Compound  Space group  System  Theory  Remark  Result
orthorhombic TiSi<sub>2</sub>As<sub>2</sub>SeS  Pnma, No. 62  (100) facet  DFT-r2SCAN  -  surface energy 0.04 J/m^2
hexagonal PbHf<sub>4</sub>B<sub>7</sub>  P-6m2, No. 187  -  DFT-r2SCAN  -  calculated E<sub>g</sub> 0.00 eV
monoclinic V<sub>4</sub>Mg<sub>2</sub>KSi<sub>8</sub>O<sub>24</sub>  P2, No. 3  -  DFT-r2SCAN  -  theoretical density 3.12 g/cm³; formation energy with respect to competing phases 19 meV/atom; cohesive energy per atom 6.17 eV atom⁻¹; electronic DOS g(E<sub>F</sub>) 0.14 per eV per atom
AgSbO3  C2/m  -  PET-MAD corrected by r²SCAN, by classical dynamics  an upper limit  log Ag tracer diffusivity (or upper bound) in the defect-free crystal at 600 K -8.02 log₁₀ of cm²/s; log10 partial ionic conductivity of silver at 600 K with no defects introduced (DFT-corrected force-field MD, value or upper bound) -3.33 S/cm